DFT results

Task: estimate the PBE+U result for CsNiSO4 [Pnma, no. 62].
Answer: a-axis length 9.002 Å, cell length b 5.246 Å and cell length c 11.36 Å

Q: What does PBE+D3(BJ) give for TaWSSe3 [P3m1, no. 156] (uniaxially strained by -2% along [11-20])?
A: The a-axis length is 3.317 Å, the cell length c is 12.55 Å, the theoretical density is 8.915 g cm⁻³, the average nearest-neighbor distance ⟨d_NN⟩ is 2.510 Å, the min. W–1NN distance is 2.531 Å and the first-shell W bond distance (max.) is 2.547 Å.